Computed values

formula, case, method, remark, result
reaction RuCp(CO)* → Ru(CO)* + (Cp)* on Ru(10-15), -, harmonic transition-state theory on rev-vdW-DF2, this method missed its lab check on barriers, "log10(k_1/s⁻¹), forward step, T = 200 °C 6.1; log10(k_1/s⁻¹), forward step, T = 300 °C 7.4; log10(k_1/s⁻¹), forward step, T = 400 °C 8.3; log₁₀(k_−1/s⁻¹), reverse step, per site with θ = 1 for each reacting adsorbate, T = 300 °C 8.2"
elementary step *N(CH3)2 + *N2H4 → *HN(CH3)2 + *NH2NH on the Mo(110) surface, -, harmonic transition-state theory on r²SCAN+rVV10//rev-vdW-DF2, the same calculation in rev-vdW-DF2 missed its lab check on barriers, "log10 k_fwd (s⁻¹ per site, unit coverages) at 200 °C 7.0; log10 k_fwd (s⁻¹ per site, unit coverages) at 300 °C 8.0; log10 k_fwd (s⁻¹ per site, unit coverages) at 400 °C 8.7; log₁₀(k_−1/s⁻¹), reverse step, per site with θ = 1 for each reacting adsorbate, T = 300 °C 3.9"
reaction TaCp(CO)4* → TaCp(CO)3* + CO* on Al-terminated Al3Ta(110) precovered with 17.2 Al per nm², 1.86 nm² surface supercell, harmonic transition-state theory on RPBE//rev-vdW-DF2, "may be too fast, as any rise to the separated fragments isn't counted; the reactant is unbound in this method, so this means little", "log10(k_1/s⁻¹), forward step, T = 200 °C 8.3; log10(k_1/s⁻¹), forward step, T = 300 °C 9.2; log10(k_1/s⁻¹), forward step, T = 400 °C 9.8"
surface step TaH2* + H* ⟶ TaH* + H2* on TaSi2(10-12) terminated by Si, -, harmonic transition-state theory on optB88-vdW//rev-vdW-DF2, the same calculation in rev-vdW-DF2 missed its lab check on barriers; the surface itself rearranges, "log10 k_fwd (s⁻¹ per site, unit coverages) at 200 °C 1.6; log10 k_fwd (s⁻¹ per site, unit coverages) at 300 °C 3.8; log10 k_fwd (s⁻¹ per site, unit coverages) at 400 °C 5.4; log₁₀(k_−1/s⁻¹), reverse step, per site with θ = 1 for each reacting adsorbate, T = 300 °C 7.2"
Ta(CH3OH)(NH)* dissociation into Ta(NH)* + CH3OH* on the nitrogen-terminated (10-11) surface of ε-TaN, -, harmonic transition-state theory on optB88-vdW//rev-vdW-DF2, the same calculation in rev-vdW-DF2 missed its lab check on barriers, "log10(k_1/s⁻¹), forward step, T = 200 °C 1.3; log10(k_1/s⁻¹), forward step, T = 300 °C 3.4; log10(k_1/s⁻¹), forward step, T = 400 °C 4.9; log₁₀(k_−1/s⁻¹), reverse step, per site with θ = 1 for each reacting adsorbate, T = 300 °C 2.1"
the reaction CH3C(CH2)NCCH* → CH3C(CH)NCCH* + H* on Co/Si-terminated CoSi(100), -, harmonic transition-state theory on RPBE//rev-vdW-DF2, -, "log10(k_1/s⁻¹), forward step, T = 200 °C 7.7; log10(k_1/s⁻¹), forward step, T = 300 °C 8.7; log10(k_1/s⁻¹), forward step, T = 400 °C 9.4; log₁₀(k_−1/s⁻¹), reverse step, per site with θ = 1 for each reacting adsorbate, T = 300 °C 8.6"
the reaction Ir(CH2CHCH2)* + O* → Ir(CH2CHCH)* + OH* on Ir(111), -, harmonic transition-state theory on RPBE//rev-vdW-DF2, -, "log10 k_fwd (s⁻¹ per site, unit coverages) at 200 °C -4.9; log10 k_fwd (s⁻¹ per site, unit coverages) at 300 °C -1.9; log10 k_fwd (s⁻¹ per site, unit coverages) at 400 °C 0.2; log₁₀(k_−1/s⁻¹), reverse step, per site with θ = 1 for each reacting adsorbate, T = 300 °C 5.4"
reaction Al(CH3CH(CH2)CH3)(CH2CHCH2)* → Al(CH3CH(CH2)CH3)* + CH2CHCH2* on Al/Ni-terminated NiAl(110), -, harmonic transition-state theory on r²SCAN+rVV10//rev-vdW-DF2, the same calculation in rev-vdW-DF2 missed its lab check on barriers; no saddle was found on the path, "log10(k_1/s⁻¹), forward step, T = 200 °C 11.6; log10(k_1/s⁻¹), forward step, T = 300 °C 11.9; log10(k_1/s⁻¹), forward step, T = 400 °C 12.0; log₁₀(k_−1/s⁻¹), reverse step, per site with θ = 1 for each reacting adsorbate, T = 300 °C 11.5"
reaction Mo((CH3)3CN)2(N(CH3)2)2* → Mo((CH3)3CN)(N(CH3)2)2* + (CH3)3CN* on Si-terminated tetragonal MoSi2(112) precovered with 15.7 Si per nm², 1.65 nm² surface supercell, harmonic transition-state theory on RPBE//rev-vdW-DF2, "the surface itself rearranges; the layer rearranges into a lower form than its reference; the search may have missed a lower arrangement of the layer; the layer is metastable; only an estimate, as no saddle converged; may be too fast, as any rise to the separated fragments isn't counted", "log10(k_1/s⁻¹), forward step, T = 200 °C -6.1; log10(k_1/s⁻¹), forward step, T = 300 °C -3.0; log10(k_1/s⁻¹), forward step, T = 400 °C -0.7; log10 of the reaction probability per gas-surface collision at 300 °C -22.2"
CH2* + O* → CH* + OH* on Rh(211), -, harmonic transition-state theory on RPBE//rev-vdW-DF2, -, "log10 k_fwd (s⁻¹ per site, unit coverages) at 200 °C 0.4; log10 k_fwd (s⁻¹ per site, unit coverages) at 300 °C 2.4; log10 k_fwd (s⁻¹ per site, unit coverages) at 400 °C 3.9; log₁₀(k_−1/s⁻¹), reverse step, per site with θ = 1 for each reacting adsorbate, T = 300 °C -1.0"
reaction Ti(CH3NCH2)(N(CH3)2)2(Cp)* → Ti(N(CH3)2)2(Cp)* + CH3NCH2* on Si-terminated C54-TiSi2(111), -, harmonic transition-state theory on rev-vdW-DF2, this method missed its lab check on barriers, "log10(k_1/s⁻¹), forward step, T = 200 °C -2.9; log10(k_1/s⁻¹), forward step, T = 300 °C -0.1; log10(k_1/s⁻¹), forward step, T = 400 °C 1.8; log₁₀(k_−1/s⁻¹), reverse step, per site with θ = 1 for each reacting adsorbate, T = 300 °C -7.8"
surface step MoOCl4* + H* ⟶ MoOCl3* + HCl* on Mo3Si(110) terminated by Si, -, harmonic transition-state theory on optB88-vdW//rev-vdW-DF2, "the same calculation in rev-vdW-DF2 missed its lab check on barriers; the saddle is only one stage's, and another may be higher; DFT didn't follow the whole path", "log10 k_fwd (s⁻¹ per site, unit coverages) at 200 °C 4.9; log10 k_fwd (s⁻¹ per site, unit coverages) at 300 °C 6.5; log10 k_fwd (s⁻¹ per site, unit coverages) at 400 °C 7.7; log₁₀(k_−1/s⁻¹), reverse step, per site with θ = 1 for each reacting adsorbate, T = 300 °C 9.0"
CH3CH2CHC(a) → CH3CHCHC(a) + H(a) on the Al-terminated (001) face of θ-CuAl2, -, harmonic transition-state theory on optB88-vdW//rev-vdW-DF2, the same calculation in rev-vdW-DF2 missed its lab check on barriers, "log10(k_1/s⁻¹), forward step, T = 200 °C 5.0; log10(k_1/s⁻¹), forward step, T = 300 °C 6.3; log10(k_1/s⁻¹), forward step, T = 400 °C 7.3; log₁₀(k_−1/s⁻¹), reverse step, per site with θ = 1 for each reacting adsorbate, T = 300 °C 6.6"
the reaction Mo((CH3)3CN)2(NH)* → Mo((CH3)3CN)2N* + H* on Mo/N-terminated β-Mo2N(001), -, harmonic transition-state theory on optB88-vdW//rev-vdW-DF2, the same calculation in rev-vdW-DF2 missed its lab check on barriers; the program warned about an electronic state, "log10(k_1/s⁻¹), forward step, T = 200 °C 2.0; log10(k_1/s⁻¹), forward step, T = 300 °C 4.0; log10(k_1/s⁻¹), forward step, T = 400 °C 5.3; log₁₀(k_−1/s⁻¹), reverse step, per site with θ = 1 for each reacting adsorbate, T = 300 °C 4.8"
elementary step TiF4* + AlI2* → AlFI2* + TiF3* on the Al-terminated (110) surface of γ-TiAl, -, harmonic transition-state theory on RPBE//rev-vdW-DF2, -, "log10 k_fwd (s⁻¹ per site, unit coverages) at 200 °C 6.1; log10 k_fwd (s⁻¹ per site, unit coverages) at 300 °C 7.3; log10 k_fwd (s⁻¹ per site, unit coverages) at 400 °C 8.2"
SiCH3(ads) + H(ads) → CH4(ads) + Si(ads) on Si-terminated NiSi2(111), -, harmonic transition-state theory on optB88-vdW//rev-vdW-DF2, the same calculation in rev-vdW-DF2 missed its lab check on barriers, "log10 k_fwd (s⁻¹ per site, unit coverages) at 200 °C -6.2; log10 k_fwd (s⁻¹ per site, unit coverages) at 300 °C -2.7; log10 k_fwd (s⁻¹ per site, unit coverages) at 400 °C -0.3; log₁₀(k_−1/s⁻¹), reverse step, per site with θ = 1 for each reacting adsorbate, T = 300 °C -5.8"
reaction dmap* + N2H4* → Hdmap* + NH2NH* on Cu(111), "Hdmap: 1-dimethylamino-2-propanol, dmap: 1-dimethylamino-2-propoxide", harmonic transition-state theory on optB88-vdW//rev-vdW-DF2, the same calculation in rev-vdW-DF2 missed its lab check on barriers, "log10 k_fwd (s⁻¹ per site, unit coverages) at 200 °C 6.6; log10 k_fwd (s⁻¹ per site, unit coverages) at 300 °C 7.6; log10 k_fwd (s⁻¹ per site, unit coverages) at 400 °C 8.3; log₁₀(k_−1/s⁻¹), reverse step, per site with θ = 1 for each reacting adsorbate, T = 300 °C 11.1"
HF(a) → F(a) + H(a) dissociation step on the Al/Rh-terminated RhAl(110) facet, -, harmonic transition-state theory on optB88-vdW//rev-vdW-DF2, the same calculation in rev-vdW-DF2 missed its lab check on barriers, "log10(k_1/s⁻¹), forward step, T = 200 °C 11.6; log10(k_1/s⁻¹), forward step, T = 300 °C 11.5; log10(k_1/s⁻¹), forward step, T = 400 °C 11.5; log₁₀(k_−1/s⁻¹), reverse step, per site with θ = 1 for each reacting adsorbate, T = 300 °C 1.9; log10 of the reaction probability per gas-surface collision at 300 °C -0.3"
the reaction Ru(acac)2* + H* → Ru(acac)* + Hacac* on Ru/Si-terminated CsCl-type RuSi(110), "Hacac: acetylacetone (enol), acac: acetylacetonate", harmonic transition-state theory on r²SCAN+rVV10//rev-vdW-DF2, "the same calculation in rev-vdW-DF2 missed its lab check on barriers; the surface itself rearranges; the barrier may be too low, as DFT didn't follow the whole path; DFT didn't follow the whole path", "log10 k_fwd (s⁻¹ per site, unit coverages) at 200 °C -1.1; log10 k_fwd (s⁻¹ per site, unit coverages) at 300 °C 1.5; log10 k_fwd (s⁻¹ per site, unit coverages) at 400 °C 3.3; log₁₀(k_−1/s⁻¹), reverse step, per site with θ = 1 for each reacting adsorbate, T = 300 °C 9.0"
reaction MeCpH* → (MeCp)* + H* on Sc/Si-terminated ScSi(010) (axes c < a < b), MeCpH: 1-methylcyclopentadiene, harmonic transition-state theory on optB88-vdW//rev-vdW-DF2, the same calculation in rev-vdW-DF2 missed its lab check on barriers, "log10(k_1/s⁻¹), forward step, T = 200 °C 11.2; log10(k_1/s⁻¹), forward step, T = 300 °C 11.5; log10(k_1/s⁻¹), forward step, T = 400 °C 11.8; log₁₀(k_−1/s⁻¹), reverse step, per site with θ = 1 for each reacting adsorbate, T = 300 °C 1.0; log10 of the reaction probability per gas-surface collision at 300 °C 0.0"
reaction H2* → 2 H* on Si-terminated MnP-type RhSi(011) (axes b < a < c), -, harmonic transition-state theory on optB88-vdW//rev-vdW-DF2, the same calculation in rev-vdW-DF2 missed its lab check on barriers; DFT didn't follow the whole path, "log10(k_1/s⁻¹), forward step, T = 200 °C 7.4; log10(k_1/s⁻¹), forward step, T = 300 °C 7.9; log10(k_1/s⁻¹), forward step, T = 400 °C 8.1; log₁₀(k_−1/s⁻¹), reverse step, per site with θ = 1 for each reacting adsorbate, T = 300 °C 6.4; log10 of the reaction probability per gas-surface collision at 300 °C -3.7"
Ti(NH3)F* → Ti(NH3)* + F* on N/Ti-terminated TiN(100), -, harmonic transition-state theory on RPBE//rev-vdW-DF2, -, "log10(k_1/s⁻¹), forward step, T = 200 °C 2.4; log10(k_1/s⁻¹), forward step, T = 300 °C 4.4; log10(k_1/s⁻¹), forward step, T = 400 °C 5.8"
reaction Al(N(CH3)2)3* + Ti(N(CH3)2)2Cl2* → Al(N(CH3)2)3Cl* + Ti(N(CH3)2)2Cl* on Al-terminated Al3Ti(110), -, harmonic transition-state theory on r²SCAN+rVV10//rev-vdW-DF2, "the same calculation in rev-vdW-DF2 missed its lab check on barriers; close to its periodic image, so may depend on the cell's size; a much lower path may exist", "log10 k_fwd (s⁻¹ per site, unit coverages) at 200 °C -2.4; log10 k_fwd (s⁻¹ per site, unit coverages) at 300 °C 0.5; log10 k_fwd (s⁻¹ per site, unit coverages) at 400 °C 2.5; log₁₀(k_−1/s⁻¹), reverse step, per site with θ = 1 for each reacting adsorbate, T = 300 °C 3.1"
elementary step Al(N(CH3)2)3F* → Al(N(CH3)2)2F* + N(CH3)2* over the Al-terminated (100) surface of RuAl, -, harmonic transition-state theory on RPBE//rev-vdW-DF2, -, "log10(k_1/s⁻¹), forward step, T = 200 °C 8.0; log10(k_1/s⁻¹), forward step, T = 300 °C 8.9; log10(k_1/s⁻¹), forward step, T = 400 °C 9.5; log₁₀(k_−1/s⁻¹), reverse step, per site with θ = 1 for each reacting adsorbate, T = 300 °C 2.2"